cubic K2TeCl6 [Fm-3m] was studied in PBEsol, where its lattice parameter along the a axis equals 10.08 Å, its crystal density equals 2.715 g cm⁻³ and its average nearest-neighbor distance ⟨d$_{NN}$⟩ equals 2.762 Å. Experiment gives it a = 10.16 Å (K2PtCl6 type (J1_1)). Experiment gives K2TeCl6 (phase not stated) a density of 2.645 g/cm³.